First-principles data

compound; symmetry; case; method; near-Fermi-level density of states (DOS, window half-width ≈ 0.4 eV) [states/eV per atom]
TaMoN2; P63/mmc; neutral N vacancy, 32-atom cell; DFT (PBE); 0.320
V2MoRu; Fm-3m; neutral Mo vacancy, 32-atom cell; DFT (PBEsol); 0.642